crystal	case	functional	remark	BE(Al 2p3/2) relative to E_vac of the surface prior to adsorption (single-line experimental calibration) [eV]
amorphous Al2O3 with a surface fluorine density of 7.2 nm⁻²	surface Al atom (bonded to F and 2 O, and to Cl of the adsorbate; 1.0 Å below the adsorbate-free surface's top heavy atom) beside intact adsorbed TaCl5, areal coverage of 0.90 per square nanometer	r²SCAN ΔSCF on r²SCAN+rVV10 geometries	its lab check passed, but had no case like this; one small patch, and a learned potential made the glass; the surface is metastable, as it has a lower form; its calibration, in a metal, may not carry over; a bond of the surface opens	80.90